Formula	System	Method	Remark	Result
amorphous HfO2 with 6.7 OH groups/nm²	Hf atom (bonded to 4 N, and to O of the surface) of intact adsorbed Hf(NMe2)4, adsorbed at a surface density of 0.84 × 10¹⁴ per cm²	HSE06 ΔSCF on r²SCAN+rVV10 geometries	its lab check passed, but had no case like this; one small patch, and a learned potential made the glass; at best metastable, as a reacted form is lower; a bond of the surface opens; less sure for a transition metal in a compound	Hf 4f7/2 BE shift from the substrate signal -0.38 eV
(101) surface of α-cristobalite SiO2 with a single-silanol density of 4.9 nm⁻²	Hf atom (in Cl2HfO; bonded to O and 2 Cl, and to 2 O of the surface) of the adsorbed product of the step O-HfCl3* + O → O-HfOCl2* + Cl (earlier: HfCl4 binds at O-H and loses Cl as HCl), adsorbed at a surface density of 0.61 × 10¹⁴ per cm²	PBEsol ΔSCF on r²SCAN+rVV10 geometries	not checked against measurements; the product may have lower forms; less sure, as electrons probably drifted into a level that the hole pulls down; less sure for a transition metal in a compound	hafnium 4f7/2 core-electron binding energy shift (ΔCEBE) from Hf bonded to 4 Cl in gaseous HfCl4 -1.26 eV